First-principles data

Crystal; Symmetry; System; Theory; Remark; Result
YAl3N4; Cm; Bi_Y center, chemically ordered alloy; DD-RSH-CAM; spin-orbit coupling matters here, and is left out; "(+2/+1) CTL above the VBM 2.25 eV; (+2/+1) CTL below the CBM 2.01 eV; (+1/0) CTL above the VBM 2.89 eV; (+1/0) CTL below the CBM 1.37 eV; (0/−1) CTL above the VBM 4.07 eV; (0/−1) CTL below the CBM 0.19 eV"
the aqueous conversion of [Ru(SO4)(OH)(H2O)4]⁻ (octahedral, singlet, ligand bound by 1 sulfuryl O) to [Ru(SO4)(OH)(H2O)3]⁻ (octahedral, singlet, ligand bound by 2 sulfuryl O); -; "balanced by liquid water; ligand, in any protonation state: sulfate"; r2SCAN-D4/SMD//B3LYP-D4 with no outer waters; not checked against measurements; standard Gibbs free energy change at 25 °C 14.2 kJ mol⁻¹
a Ge dangling bond (backed by three Ge) near the interface of GeO2 on Ge(001); -; 1.5 Å into the Ge from interface 2, total charge 0, reaction: Ge-H + H2O → Ge-OH + H2; HISS; "one path at one site in one model; not checked against measurements"; "E_rel of the initial state (ref. charge-neutral passivated site alone and free H2O) 0.01 eV; ΔETS relative to a lone neutral passivated DB and H2O gas 2.18 eV"
Be-doped GaAlAs2 (P-4m2, 3.12% of Al sites substituted, 3.4×10²⁰ cm⁻³); -; ordered alloy, periodic dopants in charge state q = 0, undoped lattice parameters from r2SCAN, w/o SOC; r2SCAN meta-GGA; not checked against measurements; εv − εF for the undoped host with a jellium background at matched hole concentration 0.121 eV